1. pristine anatase TiO2(101), surface Ti atom (bonded to 5 O, and to C of the adsorbate; 0.7 Å below the adsorbate-free surface's top heavy atom; one of 2 alike) beside intact adsorbed MgCp2, surface concentration Γ = 0.86 nm⁻²: HSE06 ΔSCF on r²SCAN+rVV10 geometries (remark: its lab check passed, but had no case like this; partly dissociated, with a bond stretched by over 18%; its calibration, in a metal, may not carry over; less sure, as electrons probably drifted into a level that the hole pulls down; less sure for a transition metal in a compound) Ti 2p3/2 core ionization energy (relative to the vacuum level of the surface with no adsorbate, calibrated using one experimental peak) 463.12 eV
2. TiN(111) slab capped by a complete layer of NH in place of the next N plane, surface Ti atom (bonded to 3 N, and to O of the adsorbate; 0.7 Å above the adsorbate-free surface's top heavy atom) beside reacted H2O2 (split into O (on Ti) and H2O (with no bond to the surface)), surface concentration Γ = 1.08 nm⁻²: RPBE ΔSCF on r²SCAN+rVV10 geometries (remark: its lab check passed, but had no case like this; an idealized termination; its calibration, in a metal, may not carry over; other products may be lower) Ti 2p3/2 core-level binding energy (CLBE, Fermi-level reference, aligned to one measured peak) 455.23 eV
3. Ru(0001) with one hcp-bound O atom per four top-layer Ru atoms (2×2 periodicity), Ti atom (bonded to 4 Br, and to O and 2 Ru of the surface) of intact adsorbed TiBr4, surface concentration Γ = 0.99 nm⁻²: RPBE ΔSCF on r²SCAN+rVV10 geometries (remark: its lab check passed, but had no case like this; partly dissociated, with a bond stretched by over 18%; its calibration, in a metal, may not carry over; at best metastable, as a reacted form is lower; a bond of the surface opens; less sure for a transition metal in a compound) Ti 2p3/2 core-level binding energy (CLBE, Fermi-level reference, aligned to one measured peak) 455.20 eV
4. metal-insulator-metal stack of monoclinic (010) ZrO2 with (001) TiN electrodes and an additional oxygen dose of 5.5 × 10¹⁴ atoms/cm², Ti atom (bonded to 5 N at 2.07 to 2.16 Å; 2.2 Å from the defect's centre; 4.3 Å into the electrode from the electrode's other outer plane) at an N vacancy (4.3 Å into the electrode from the electrode's outer plane) in a stack: r²SCAN ΔSCF (remark: atoms' shifts narrowly missed their lab check; one small model of the interface) Ti 2p3/2 XPS peak position in binding energy (EF = 0, calibrated to one measured peak) 454.80 eV, Ti 2p core-level shift (CLS) referenced to the mean binding energy within the electrode in the absence of the defect -0.24 eV
5. amorphous Ta2O5 with 4.7 OH groups/nm², Ti atom (in C4H13N2OTi; bonded to O and 2 N, and to 2 O of the surface) of the adsorbed product of the step O-Ti(NMe2)3* + H2O → O-Ti(NMe2)2(OH)* + HNMe2 (earlier: Ti(NMe2)4 binds at O-H and loses NMe2 as HNMe2), surface concentration Γ = 0.79 nm⁻²: r²SCAN ΔSCF on r²SCAN+rVV10 geometries (remark: its lab check passed, but had no case like this; one small patch, and a learned potential made the glass; the surface is metastable, as it has a lower form; its calibration, in a metal, may not carry over; the product may have lower forms; less sure for a transition metal in a compound) Ti 2p3/2 core ionization energy (relative to the vacuum level of the surface with no adsorbate, calibrated using one experimental peak) 461.58 eV
6. surface-hydroxylated (0001) α-Al2O3 (areal density of bridging OH = 15.3 nm⁻²), Ti atom (bonded to 4 O, and to O of the surface) of intact adsorbed Ti(OMe)4, surface concentration Γ = 0.73 nm⁻²: HSE06 ΔSCF on r²SCAN+rVV10 geometries (remark: its lab check passed, but had no case like this; its calibration, in a metal, may not carry over; less sure, as electrons probably drifted into a level that the hole pulls down; less sure for a transition metal in a compound) Ti 2p3/2 core ionization energy (relative to the vacuum level of the surface with no adsorbate, calibrated using one experimental peak) 462.33 eV
7. orthorhombic Hf0.5Zr0.5O2 between TiN(111) electrodes with 5.6 more O per nm², Ti atom (bonded to 4 N at 2.05 to 2.13 Å and 2 O at 2.14 to 2.21 Å; bonded to the added N; in the electrode's outer plane that the polarization points towards) at interstitial N (1.5 Å outside the electrode's outer plane that the polarization points towards) in a stack: PBEsol ΔSCF on r²SCAN geometries (remark: atoms' shifts narrowly missed their lab check; one small model of the interface; the oxide has a head-to-head domain wall; includes a wider rearrangement of the stack) Ti 2p3/2 XPS peak position in binding energy (EF = 0, calibrated to one measured peak) 455.34 eV, Ti 2p core-level shift (CLS) referenced to the mean binding energy within the electrode in the absence of the defect -0.25 eV, initial-state term of the Ti 2p XPS chemical shift, measured from the mean peak position within the electrode of the model without the defect -0.16 eV, Ti 2p final-state shift vs. the mean peak position in the electrode interior in the absence of the defect -0.09 eV
8. bare TiSi2 (001) substrate (C54 phase), surface Ti atom (bonded to H and 8 Si; 0.1 Å below the adsorbate-free surface's top heavy atom) beside reacted AlHMe2 (split into C2H6Al (on Si and Ti) and H (on Si and Ti)), surface concentration Γ = 0.64 nm⁻²: r²SCAN ΔSCF on r²SCAN+rVV10 geometries (remark: its lab check passed, but had no case like this; the thin slab distorts; the surface is metastable, as it has a lower form; its calibration, in a metal, may not carry over; other products may be lower) Ti 2p3/2 core-level binding energy (CLBE, Fermi-level reference, aligned to one measured peak) 453.70 eV
9. pristine Ti(0001), surface Ti atom (bonded to H and 9 Ti, and to O of the adsorbate; level with the adsorbate-free surface's top heavy atom) beside reacted MeOH (split into CH3O (on Ti) and H (on Ti)), surface concentration Γ = 0.84 nm⁻²: r²SCAN ΔSCF on r²SCAN+rVV10 geometries (remark: its lab check passed, but had no case like this; other products may be lower) Ti 2p3/2 core-level binding energy (CLBE, Fermi-level reference, aligned to one measured peak) 453.81 eV, ΔEB(Ti 2p3/2) relative to the substrate line 0.09 eV, initial-state component of the Ti 2p3/2 binding energy shift with respect to the substrate line 0.23 eV, relaxation contribution to the Ti 2p3/2 chemical shift with respect to the substrate peak -0.14 eV
10. monoclinic HfO2(010) slab contacted on both sides by TiN(001), Ti atom (bonded to 5 N at 1.97 to 2.12 Å and 1 F at 2.37 Å; bonded to the added F; 2.2 Å into the electrode from the electrode's outer plane) at interstitial F (2.3 Å into the electrode from the electrode's outer plane) in a stack: LAK ΔSCF on r²SCAN geometries (remark: atoms' shifts narrowly missed their lab check; one small model of the interface; the stack has a lower, rebuilt form; includes a wider rearrangement of the stack; atoms move off their sites) Ti 2p3/2 XPS peak position in binding energy (EF = 0, calibrated to one measured peak) 454.63 eV, Ti 2p core-level shift (CLS) referenced to the mean binding energy within the electrode in the absence of the defect -0.34 eV